Simulation summary

Sn4SeS3 (Cm) by PET-MAD-S 1.6 (machine-learned potential) (remark: doubtful: it includes the strain energy of another functional's geometry) -> enthalpy of mixing ΔH_mix from the P21/m end members SnS and SnSe 2.74 meV/atom